{"formula": "AlW3", "sg": "Fm-3m", "xc": "GGA-PBEsol", "density [g/cm³]": 15.63, "mean distance to the nearest neighbour [Å]": 2.713, "lattice constant a [Å]": 6.265, "mean distance from the Al site to its 8 nearest neighbours [Å]": 2.713}
{"formula": "In1 O2 Sb1 Se2", "sg": "Cmmm", "xc": "GGA-PBE", "density [g/cm³]": 5.869, "mean distance to the nearest neighbour [Å]": 2.291, "lattice constant a [Å]": 6.804, "lattice constant b [Å]": 9.903, "lattice constant c [Å]": 3.582, "mean distance from the Se site to its 2 nearest neighbours [Å]": 2.614}
{"formula": "CuAlBr4", "sg": "Cmmm", "xc": "PBE+D3(BJ)", "density [g/cm³]": 4.612, "mean distance to the nearest neighbour [Å]": 2.519, "lattice constant a [Å]": 8.374, "lattice constant b [Å]": 9.461, "lattice constant c [Å]": 3.727, "mean distance from the Br site to its first shell of neighbours [Å]": 2.534}
{"formula": "Al4 As3 P4 Sb3", "sg": "R3m", "xc": "GGA-PBE", "density [g/cm³]": 3.979, "mean distance to the nearest neighbour [Å]": 2.482, "lattice constant a [Å]": 3.932, "lattice constant c [Å]": 76.86, "mean distance from the Sb site to its 4 nearest neighbours [Å]": 2.877}
{"formula": "Al1 As2 B1", "sg": "Amm2", "xc": "rVV10", "density [g/cm³]": 3.388, "mean distance to the nearest neighbour [Å]": 2.101, "lattice constant a [Å]": 7.486, "lattice constant b [Å]": 3.702, "lattice constant c [Å]": 19.91, "mean distance from the As site to its first shell of neighbours [Å]": 2.102}
{"formula": "Co", "sg": "Fm-3m", "case": "spins alternating (111) planes", "experimental value": "Co (fcc, Fm-3m): density = 8.8 g/cm³ (298 K)", "xc": "GGA-PBEsol", "density [g/cm³]": 9.948, "mean distance to the nearest neighbour [Å]": 2.405}
{"formula": "N5 Nb2 Ti3", "sg": "Immm", "xc": "GGA-PBEsol", "density [g/cm³]": 6.768, "mean distance to the nearest neighbour [Å]": 2.110, "lattice constant a [Å]": 2.998, "lattice constant b [Å]": 4.273, "lattice constant c [Å]": 15.30, "mean distance from the Nb site to its 6 nearest neighbours [Å]": 2.178}
{"formula": "Co1 Fe1 Mn2", "sg": "Fm-3m", "xc": "GGA-PBEsol", "density [g/cm³]": 8.599, "mean distance to the nearest neighbour [Å]": 2.415, "lattice constant a [Å]": 5.578, "mean distance from the Mn site to its 8 nearest neighbours [Å]": 2.415}
{"formula": "C6 Nb1 Ta5", "sg": "Cmmm", "xc": "GGA-PBE", "density [g/cm³]": 13.20, "mean distance to the nearest neighbour [Å]": 2.226, "lattice constant a [Å]": 4.478, "lattice constant b [Å]": 13.42, "lattice constant c [Å]": 4.480, "mean distance from the Nb site to its 6 nearest neighbours [Å]": 2.247}
{"formula": "Ga1 In2 Sc1 Te6", "sg": "P-6m2", "xc": "GGA-PBEsol", "density [g/cm³]": 5.715, "mean distance to the nearest neighbour [Å]": 2.822, "lattice constant a [Å]": 4.612, "lattice constant c [Å]": 17.50, "mean distance from the Sc site to its 5 nearest neighbours [Å]": 2.752}
{"formula": "Mo3AlC2", "sg": "P63/mmc", "xc": "GGA-PBEsol", "density [g/cm³]": 7.677, "mean distance to the nearest neighbour [Å]": 2.216, "lattice constant a [Å]": 3.031, "lattice constant c [Å]": 18.43, "mean distance from the Mo site to its first shell of neighbours [Å]": 2.128}
{"formula": "Li6 S4 Zn1", "sg": "P63mc", "xc": "r2SCAN meta-GGA", "density [g/cm³]": 2.215, "mean distance to the nearest neighbour [Å]": 2.366, "lattice constant a [Å]": 8.064, "lattice constant c [Å]": 6.264, "mean distance from the Li site to its first shell of neighbours [Å]": 2.910}
{"formula": "N1 Ti1", "case": "uniaxial strain ε = -1% along [001]", "experimental value": "unstrained N1 Ti1 (cubic, Fm-3m): density = 5.44 g/cm³ (theoretical (X-ray) density)", "xc": "GGA-PBE", "density [g/cm³]": 5.397, "mean distance to the nearest neighbour [Å]": 2.103, "shortest distance from N to its first shell of neighbours [Å]": 2.103, "longest distance from N to its first shell of neighbours [Å]": 2.128, "mean transverse strain [%]": 0.190}
{"formula": "Sr2ZrSnO6", "sg": "P4/mmm", "xc": "GGA-PBE", "density [g/cm³]": 5.614, "mean distance to the nearest neighbour [Å]": 2.231, "lattice constant a [Å]": 4.156, "lattice constant c [Å]": 8.242, "shortest distance from Sn to another atom [Å]": 2.040}
{"formula": "epsilon-Cu3Sb", "sg": "Pmmn", "experimental value": "a = 5.46 Å (TiCu3 type, high-temperature, on the paper's own axes)", "xc": "GGA-PBEsol", "density [g/cm³]": 9.022, "mean distance to the nearest neighbour [Å]": 2.593, "lattice constant a [Å]": 4.198, "lattice constant b [Å]": 5.383, "lattice constant c [Å]": 5.088, "mean distance from the Cu site to its 12 nearest neighbours [Å]": 2.727}
{"formula": "Co4 Mn3", "sg": "R-3m", "xc": "DFT-LDA", "density [g/cm³]": 9.731, "mean distance to the nearest neighbour [Å]": 2.382, "lattice constant a [Å]": 2.393, "lattice constant c [Å]": 41.35, "mean distance from the Mn site to its 12 nearest neighbours [Å]": 2.396}
{"formula": "Al3 As1 B3 N5", "sg": "Amm2", "xc": "rev-vdW-DF2", "density [g/cm³]": 2.796, "mean distance to the nearest neighbour [Å]": 1.623, "lattice constant a [Å]": 6.447, "lattice constant b [Å]": 3.028, "lattice constant c [Å]": 15.72, "mean distance from the As site to its 2 nearest neighbours [Å]": 1.835}
{"formula": "Mg2BePAs", "sg": "P3m1", "xc": "GGA-PBE", "density [g/cm³]": 3.017, "mean distance to the nearest neighbour [Å]": 2.501, "lattice constant a [Å]": 3.980, "lattice constant c [Å]": 6.562, "mean distance from the Be site to its 4 nearest neighbours [Å]": 2.462}
{"formula": "P2 S1 Zr2", "sg": "P63/mmc", "xc": "GGA-PBEsol", "density [g/cm³]": 4.525, "mean distance to the nearest neighbour [Å]": 2.622, "lattice constant a [Å]": 4.338, "lattice constant c [Å]": 12.45, "mean distance from the P site to its 4 nearest neighbours [Å]": 2.531}
{"formula": "Hf1 Mg2 O6 Zr1", "sg": "P4/mmm", "xc": "GGA-PBE", "density [g/cm³]": 5.010, "mean distance to the nearest neighbour [Å]": 2.213, "lattice constant a [Å]": 4.094, "lattice constant c [Å]": 8.191, "mean distance from the Mg site to its 12 nearest neighbours [Å]": 2.896}
{"formula": "CaHfH6", "sg": "R-3m", "xc": "GGA-PBE", "density [g/cm³]": 6.107, "mean distance to the nearest neighbour [Å]": 1.995, "lattice constant a [Å]": 3.462, "lattice constant c [Å]": 17.65, "mean distance from the Ca site to its 14 nearest neighbours [Å]": 2.393}
{"formula": "cubic Laves phase ZrCo2", "experimental value": "density = 8.46 g/cm³, a = 6.9 Å (C15)", "xc": "GGA-PBE", "density [g/cm³]": 8.483, "mean distance to the nearest neighbour [Å]": 2.577, "lattice constant a [Å]": 6.892, "mean distance from the Co site to its 6 nearest neighbours [Å]": 2.437}
{"formula": "Ga2 N1 P1", "sg": "R3m", "xc": "GGA-PBE", "density [g/cm³]": 4.744, "mean distance to the nearest neighbour [Å]": 2.089, "lattice constant a [Å]": 3.559, "lattice constant c [Å]": 17.66, "mean distance from the P site to its 4 nearest neighbours [Å]": 2.299}
{"formula": "MgCdZn2Te4", "sg": "Pm", "xc": "GGA-PBE", "density [g/cm³]": 4.997, "mean distance to the nearest neighbour [Å]": 2.714, "lattice constant a [Å]": 6.362, "lattice constant b [Å]": 4.493, "lattice constant c [Å]": 9.044, "β of the conventional cell [°]": 90.03}